Simulation summary

Crystal; Space group; System; Functional; Wavenumber of the lowest-lying optical phonon at the Brillouin zone centre (negative if imaginary) [cm-1]
PbMg4SeTe4; I4/mmm, no. 139; external pressure of 6 GPa; DFT-r2SCAN; 34.43